Computed values

Crystal  Symmetry  Theory  Remark  Cell volume per atom [A^3/atom]
AgCs$_{2}$CuO$_{4}$  Amm2  HSE  -  23.4
Pb$_{6}$SSe$_{3}$Te$_{2}$  C2  PET-OMAD-S (machine-learned potential)  -  29.7
AlLa$_{2}$Mg  Fm-3m  r²SCAN  -  29.3
SbTa  P2$_{1}$3  PET-OMat-S (machine-learned potential)  -  20.2
Au$_{3}$CaSn$_{3}$  P2$_{1}$/m  GGA-PBEsol  -  22.9
Pt$_{5}$U  F-43m  rVV10  doubtful  18.0
CdHgIn$_{8}$Sb$_{8}$Se$_{2}$  Cm  optPBE-vdW  -  35.9
Sc6Hf3TiN8  Cm  GGA-PBEsol  -  12.4